PBEsol predicts that the (010) surface of Au2ZnAl2 (Pmmn) (8.7 Å film) has a WF of 4.58 eV.
LDA gives Al2Ni2PtRu (110) (P4mm) (9.9 Å film) a WF of 4.98 eV.
PBEsol predicts that the (001) surface of Mg2Zr2Zn (I4/mmm) (10.3 Å film) has a WF of 2.97 eV.
r2SCAN+rVV10 predicts that Mn5VTa4 (101) (P4/mmm) (5.9 Å film) has a WF of 4.03 eV.
PBEsol gives SnPdBa (001) (P213) (7.1 Å film) a WF of 3.27 eV.
PBEsol predicts that the (010) surface of Pt6Cu5Al (Cmmm) (11.7 Å film) has a WF of 5.20 eV.
HSE06 gives MnSc2C2 (001) (C2/m) (10.8 Å film) (remark: doubtful) a WF of 3.00 eV.
r2SCAN+SOC predicts that Ti3Se (110) (I-4) (14.2 Å film) has a WF of 3.20 eV.
r2SCAN predicts that ZnPt3V2 (110) (P4/mmm) (5.8 Å film) has a WF of 4.85 eV.
PBEsol predicts that CuY2Ge6 (010) (Amm2) (6.0 Å film) has a WF of 4.26 eV.
HISS predicts that a (110) film of Zr3NbPd2 (about 10 Å thick ({110} on the underlying cubic axes), with Cu for the outermost Pd) has a WF of 4.05 eV.
r2SCAN predicts that the (100) surface of SrAu2ZnSn (I-4m2) (6.6 Å film) has a WF of 3.83 eV.
LDA gives Pt2Si3 (10-10) (P63/mmc) (6.8 Å film) a WF of 5.05 eV.
MS-PBEl predicts that ZnRu3Si2 (110) (P4/mmm) (8.2 Å film) has a WF of 4.63 eV.
LDA predicts that the (100) surface of Sr2Sb (I4/mmm) (9.9 Å film) has a WF of 2.58 eV.
HSE06 predicts that a Cl_S center (next to 1 Hf and 2 V) in a sheet of VHf2S4Te2 (1 in 12) (remark: doubtful: this k-mesh is coarse for a metal) has a WF of 5.71 eV.